At the HSE06 on r2SCAN geometries level, a Ga atom (bonded to 5 O; 3.81 Å from the defect) at interstitial H (charge -1; as H on metal; nearest metals Ga at 1.6 Å, Zn at 2.1 Å, Ga at 2.7 Å, Ga at 3.1 Å and Ga at 3.2 Å) in amorphous indium gallium zinc oxide with an atomic ratio of In:Ga:Zn = 1:2:1 (remark: such values missed their lab check; a learned potential made the glass; usually not the lowest form at this charge; includes a lasting rearrangement of the glass) shows a ⁷¹Ga quadrupole coupling constant (C_Q) of -9.3 MHz. At the HSE06 on r2SCAN geometries level, a Ga atom (bonded to 4 O; 1.62 Å from the defect) at an O vacancy (charge +2; the missing O was bonded to 2 Ga and 1 Zn; nearest metals Ga at 1.6 Å, Zn at 1.9 Å, Zn at 2.5 Å, Ga at 2.8 Å and Zn at 3.1 Å) in a-InGaZnO4 (remark: such values missed their lab check; a learned potential made the glass; includes a lasting rearrangement of the glass) shows a ⁷¹Ga quadrupole coupling constant (C_Q) of -15.9 MHz. According to LAK on r2SCAN geometries, a Ga atom (bonded to 4 O; 2.57 Å from the defect) at an O vacancy (charge +2; the missing O was bonded to 2 In and 2 Ga; nearest metals In at 2.2 Å, In at 2.5 Å, Ga at 2.5 Å, Ga at 2.6 Å and In at 3.0 Å) in amorphous indium gallium zinc oxide with an atomic ratio of In:Ga:Zn = 2:1:1 (remark: such values missed their lab check; a learned potential made the glass; includes a lasting rearrangement of the glass) has a ⁷¹Ga quadrupole coupling constant (C_Q) of 23.0 MHz. According to r2SCAN meta-GGA, a Ga atom (bonded to 4 O at 1.84 to 1.90 Å) in In-Ga-O in the amorphous phase (In:Ga at. ratio 1:5) (quenched, defect-free, sample ID 2) (remark: such values missed their lab check; a learned potential made the glass) has a ⁷¹Ga quadrupole coupling constant (C_Q) of 14.8 MHz and an electric field gradient asymmetry parameter of 0.74. At the r2SCAN meta-GGA level, a Ga atom (bonded to 4 O at 1.77 to 1.86 Å) in amorphous indium gallium zinc oxide with an atomic ratio of In:Ga:Zn = 2:3:1 (quenched, defect-free, sample ID 2) (remark: such values missed their lab check; a learned potential made the glass; the sign means little, as η is near 1) shows a ⁷¹Ga quadrupole coupling constant (C_Q) of 14.1 MHz and an electric field gradient asymmetry parameter of 0.94. According to LAK on r2SCAN geometries, a Ga atom (bonded to 4 O; 3.80 Å from the defect) at an O vacancy holding two H (charge 0; as two H on metals; the missing O was bonded to 2 In, 1 Ga and 1 Zn; nearest metals Zn at 1.9 Å, Ga at 2.1 Å, In at 2.5 Å, In at 3.1 Å and In at 3.6 Å) in amorphous indium gallium zinc oxide with an atomic ratio of In:Ga:Zn = 3:2:1 (remark: such values missed their lab check; a learned potential made the glass) has a ⁷¹Ga quadrupole coupling constant (C_Q) of 28.8 MHz. According to r2SCAN meta-GGA, a Ga atom (bonded to 4 O at 1.85 to 1.88 Å) in amorphous indium gallium zinc oxide with an atomic ratio of In:Ga:Zn = 1:3:6 (quenched, defect-free, sample ID 3) (remark: such values missed their lab check; a learned potential made the glass) has a ⁷¹Ga quadrupole coupling constant (C_Q) of 18.0 MHz and an electric field gradient asymmetry parameter of 0.29. At the r2SCAN meta-GGA level, a Ga atom (bonded to 4 O; 3.20 Å from the defect) at interstitial H (charge -1; as H on metal; nearest metals Ga at 1.6 Å, Ga at 2.0 Å, Ga at 2.7 Å, Ga at 2.8 Å and Ga at 3.2 Å) in a-Ga2O3 (remark: such values missed their lab check; a learned potential made the glass; usually not the lowest form at this charge) shows a ⁷¹Ga quadrupole coupling constant (C_Q) of 17.1 MHz and an electric field gradient asymmetry parameter of 0.35. According to LAK on r2SCAN geometries, a Ga atom (bonded to 4 O at 1.82 to 1.90 Å) (the highest in coupling of 3 such) in amorphous In-Ga-Zn oxide (In:Ga:Zn = 1:4:1) (defect-free, quenched sample 1) (remark: such values missed their lab check; a learned potential made the glass) has a ⁷¹Ga quadrupole coupling constant (C_Q) of 13.4 MHz. According to LAK on r2SCAN geometries, a Ga atom (bonded to 4 O at 1.78 to 1.97 Å) in Ga-Zn-O in the amorphous phase (Ga:Zn at. ratio 1:2) (quenched, defect-free, sample ID 2) (remark: such values missed their lab check; a learned potential made the glass; the sign means little, as η is near 1) has a ⁷¹Ga quadrupole coupling constant (C_Q) of 27.3 MHz. According to r2SCAN with semicore states, a Ga atom (bonded to 4 O at 1.85 to 1.97 Å) in amorphous In-Ga-Zn oxide (In:Ga:Zn = 1:3:2) (defect-free, quenched sample 4) (remark: such values missed their lab check; a learned potential made the glass) has a ⁷¹Ga quadrupole coupling constant (C_Q) of -22.3 MHz. At the HSE06 on r2SCAN geometries level, a Ga atom (neighbours O at 1.82, 1.83 and 1.86 Å; H at 1.73 Å; nearest metal Zn at 2.99 Å; 1.73 Å from the defect) at an O vacancy holding one H (charge -1; as H on metal; the missing O was bonded to 1 In, 1 Ga and 2 Zn; nearest metals Zn at 1.9 Å, Ga at 1.9 Å, Zn at 2.4 Å, In at 3.2 Å and Ga at 3.4 Å) in amorphous indium gallium zinc oxide with an atomic ratio of In:Ga:Zn = 3:1:2 (remark: such values missed their lab check; a learned potential made the glass; it may ionize in a larger cell; metals trap two of the electrons, and in HSE06 such forms are almost never as stable as charge +1) shows a ⁷¹Ga quadrupole coupling constant (C_Q) of 22.0 MHz and an electric field gradient asymmetry parameter of 0.23. According to r2SCAN meta-GGA, a Ga atom (with a share of the trapped electrons; neighbours O at 1.91, 1.95, 1.95 and 2.03 Å; nearest metal Ga at 2.77 Å; 1.9 Å from the defect) at an O vacancy (charge 0; the missing O was bonded to 2 In and 2 Ga; nearest metals Ga at 1.5 Å, Ga at 1.9 Å, In at 2.4 Å, In at 2.5 Å and Zn at 3.5 Å) in amorphous indium gallium zinc oxide with an atomic ratio of In:Ga:Zn = 4:2:3 (remark: such values missed their lab check; a learned potential made the glass; it may ionize in a larger cell) has a ⁷¹Ga quadrupole coupling constant (C_Q) of -10.0 MHz and an electric field gradient asymmetry parameter of 0.24. At the HSE06 on r2SCAN geometries level, a Ga atom (bonded to 4 O at 1.80 to 1.87 Å) in amorphous Ga-Zn oxide (Ga:Zn = 2:1) (defect-free, quenched sample 2) (remark: such values missed their lab check; a learned potential made the glass) shows a ⁷¹Ga quadrupole coupling constant (C_Q) of -15.5 MHz. According to HSE06 on r2SCAN geometries, a Ga atom (bonded to 4 O; 3.59 Å from the defect) at an O vacancy holding one H (charge +1; as H on metal; the missing O was bonded to 3 Ga; nearest metals Ga at 2.0 Å, Ga at 2.4 Å, Ga at 2.5 Å, Ga at 3.1 Å and Zn at 3.5 Å) in Ga-Zn-O in the amorphous phase (Ga:Zn at. ratio 5:1) (remark: such values missed their lab check; a learned potential made the glass) has a ⁷¹Ga quadrupole coupling constant (C_Q) of -17.8 MHz. According to LAK on r2SCAN geometries, a Ga atom (bonded to 4 O; 2.85 Å from the defect) at an O vacancy holding one H (charge -1; as H on metal; the missing O was bonded to 1 In and 2 Ga; nearest metals Zn at 1.7 Å, In at 1.8 Å, In at 2.3 Å, In at 2.4 Å and Ga at 3.5 Å) in amorphous indium gallium zinc oxide with an atomic ratio of In:Ga:Zn = 4:1:1 (remark: such values missed their lab check; a learned potential made the glass; metals trap two of the electrons, and in HSE06 such forms are almost never as stable as charge +1) has a ⁷¹Ga quadrupole coupling constant (C_Q) of 18.8 MHz.